Simulation summary

- HgCr₂O₄ in #141, -2% (100) biaxial strain: PET-OMat-S (machine-learned potential) (remark: doubtful) energy relative to the unstrained cell 6.754 meV/atom, mean in-plane stress, positive in tension -4.619 GPa
- MgPt4Zn3 in I4/mmm, +2.4% biaxial strain in the (100) plane: PET-OMAD-S (machine-learned potential) energy relative to the unstrained cell 9.986 meV/atom, mean in-plane stress, positive in tension 4.355 GPa
- ZrTiIr in #74, -1% (001) biaxial strain: PET-MAD-S 1.6 (machine-learned potential) energy relative to the unstrained cell 1.948 meV/atom, mean in-plane stress, positive in tension -1.710 GPa
- A15 V₃Ir, -2.4% (110) biaxial strain: PBEsol energy relative to the unstrained cell 22.84 meV/atom, mean in-plane stress, positive in tension -11.61 GPa
- RaAs2O6 in P-31m, +2.4% uniaxial strain along [1-100]: r2SCAN energy relative to the unstrained cell 4.479 meV/atom, uniaxial stress, positive in tension 4.475 GPa
- Zr₅Si₄ in #166, +2.25% (0001) biaxial strain: SG4 (remark: doubtful) energy relative to the unstrained cell 4.074 meV/atom
- TiMnCo₄ in #216, biaxially strained by +3% in the (001) plane, cell otherwise fixed: PBEsol energy relative to the unstrained cell 24.37 meV/atom, mean in-plane stress, positive in tension 10.74 GPa
- Ni₇Si in #225, uniaxial [111] strain of +2.4%, laterally clamped: SevenNet-l3i5 (machine-learned potential) energy relative to the unstrained cell 6.014 meV/atom, uniaxial stress, positive in tension 7.298 GPa
- AgBC4N4 in P-43m, -1.6% uniaxial strain along [001]: MACE-MPA-0 (machine-learned potential) energy relative to the unstrained cell 0.144 meV/atom, uniaxial stress, positive in tension -0.151 GPa
- calcium ferrite-type CaAl₂O₄ in #62, -1.5% (001) biaxial strain: r2SCAN energy relative to the unstrained cell 5.961 meV/atom, mean in-plane stress, positive in tension -6.625 GPa
- Sr3Ga2Cu2O5Se2 in I4/mmm, +1% uniaxial strain along [100], other dimensions held: SevenNet-l3i5 (machine-learned potential) energy relative to the unstrained cell 0.661 meV/atom, uniaxial stress, positive in tension 1.357 GPa
- SrMg₂Hg₆ in #71, biaxially strained by +3.6% in the (001) plane, cell otherwise fixed: r2SCAN (remark: doubtful) energy relative to the unstrained cell 15.18 meV/atom